Computed values

GGA-PBEsol gives PbZrO3 (Amm2) (+1.5% biaxial strain in the (100) plane) a lowest optical phonon at the zone centre (negative if imaginary) of -61.13 cm⁻¹.
PET-OMat-S (machine-learned potential) predicts that TaNbO<sub>5</sub> (Pmn2<sub>1</sub>) (-3% isotropic strain within the (001) plane) has a volume of 13.9 Å³/atom.